Simulation summary

* Hf<sub>4</sub>TiC<sub>5</sub> [I4/m], (1 0 0) slab, 14.4 Å film: rev-vdW-DF2 electron work function 4.0 eV